* (010) Mn1 Pt1 Rh3 surface [P21/m, No. 11], film 5.7 angstroms in thickness: PBEsol (remark: not the ground state) work function φ 5.0 eV
* Ge4 Ir1 Pt1, film with its surfaces parallel to the (110) planes, about 8 Å thick, with ruthenium in place of the outermost iridium: HSE06 work function φ 4.7 eV
* (10-10) Ba1 Ca6 surface [R-3, No. 148], film 4.7 angstroms in thickness: optPBE-vdW work function φ 2.8 eV
* V4AuSiC2 [P-6m2], (11-20) surface, 5.8 Å film: vdW-DF-C09 work function φ 3.9 eV
* (110) S4 Sn1 V1 surface [Imma, No. 74], film 9.8 angstroms in thickness: PBEsol work function φ 5.6 eV
* (100) In1 Ir1 surface [C2/m, No. 12], film 17.4 angstroms in thickness: LDA (remark: doubtful: the cells may differ in a second way, such as a distortion that only some of them made, so their differences needn't come from the stated change) work function φ 4.6 eV
* Pd2AuCu3 [P4/mmm], (110) surface, 4.3 Å film: HSE06 work function φ 5.0 eV
* (001) rock-salt ScAs surface [Fm-3m, No. 225], film 10.8 angstroms in thickness: PBEsol work function φ 4.3 eV